Simulation summary

HISS gives a threefold-coordinated Ge atom with one dangling bond and three Ge neighbours, near the interface between HfO2 and Ge(001) (0.6 Å into the Ge from interface 1, the upper (001) face of Ge against HfO2, total charge +1, reaction: Ge-H + H on an anion → bare Ge + H2) (remark: one path at one site in one model; an end point may not be fully relaxed; may include a change elsewhere in the stack; the path dips below its start; the path dips below its end; not checked against measurements) a reaction energy (final less initial state) of 2.35 eV.
hybrid DFT (HSE06) predicts that an O vacancy near the interface of GeO2 on Ge(001) (0.6 Å into the amorphous GeO2 from interface 1, total charge 0, reaction: among the atoms of Ge-Ge + HCl, a step that breaks Ge-Ge and O-H and forms Ge-Cl, Ge-O, Ge-H and Ge-O) (remark: one path at one site in one model; may include a change elsewhere in the stack; not checked against measurements) has a reaction energy (final less initial state) of -1.68 eV.
RPBE gives a non-defective Hf–O bond near the monoclinic HfO2(001)/amorphous SiO2 interface (0.1 Å into the monoclinic HfO2 from interface 2, total charge 0, reaction: among the atoms of Hf-O + H2, a step that breaks Si-O and H-H and forms Si-H, Si-O and O-H) (remark: one path at one site in one model; not checked against measurements) a reaction energy (final less initial state) of 1.39 eV.
hybrid DFT (HSE06) gives an As dangling bond backed by two Ga and one As, near the Al2O3/As-terminated GaAs(001) interface (1.2 Å into the GaAs from interface 1, the upper As-terminated (001) face of GaAs against Al2O3, total charge 0, reaction: As• + HF → As-F + H) (remark: one path at one site in one model; the dangling bond's spin starts on another atom; the released atom ends up bonded, not free; an end point may not be fully relaxed; the path dips below its start; the path dips below its end; not checked against measurements) a reaction energy (final less initial state) of 1.07 eV.
RPBE gives a normal Al-O bond in the near-interface region of Al2O3 on Si(001) (1.8 Å into the amorphous Al2O3 from interface 1, the upper (001) face of Si against Al2O3, total charge 0, reaction: Al-O + H2O → Al-OH + H-O) (remark: one path at one site in one model; an end point may not be fully relaxed; the path dips below its start; not checked against measurements) a reaction energy (final less initial state) of -0.35 eV.
HISS gives a Si dangling bond (backed by three C) near the interface of Al2O3 on 4H-SiC(0001) (0.9 Å into the 4H-SiC from interface 1, the Si face, (0001), of 4H-SiC against Al2O3, total charge -1, reaction: among the atoms of Si-H + H in a bond of the channel, a step that breaks C-H, Si-H, O-Al and Al-O and forms Si-C, Si-H, O-Al, Al-O, Al-H, Al-O, O-Al and Al-H) (remark: one path at one site in one model; not checked against measurements) a reaction energy (final less initial state) of -2.60 eV.
LC-ωPBE predicts that a threefold-coordinated Si atom with one dangling bond and three Si neighbours, near the interface between HfO2 and Si(001) (0.7 Å into the Si from interface 2, the lower (001) face of Si against HfO2, total charge 0, reaction: Si• + H2S → Si-SH + H) (remark: one path at one site in one model; the released atom ends up bonded, not free; the reactants have a lower arrangement; not checked against measurements) has a reaction energy (final less initial state) of -0.63 eV.
LC-ωPBE predicts that a Si dangling bond back-bonded to three C atoms near the interface of SiO2 on the polar (0001) and (000-1) faces of 4H-SiC (0.8 Å into the 4H-SiC from interface 1, the Si face, (0001), of 4H-SiC against SiO2, total charge 0, reaction: Si• + H2S → Si-SH + H) (remark: one path at one site in one model; not checked against measurements) has a reaction energy (final less initial state) of 1.56 eV.